{"formula": "amorphous Al2O3 with 7.2×10¹⁴ OH/cm²", "case": "reaction O-H* + MoF6 → O-MoF5* + HF at a full inhibitor layer of ethanol (bound by EtOH + OH* → C2H5O* + H2O; 5.4 per nm²), less one molecule per cell,, surface cell area 1.11 nm²", "xc": "HSE06-D3(BJ)//r2SCAN+rVV10", "remark": "not checked against measurements; one patch of a glass that a learned potential made; the slab has a lower form", "shift of the transition-state energy by the inhibitor (inhibited less uninhibited surface, each at its best site) [eV]": 1.38}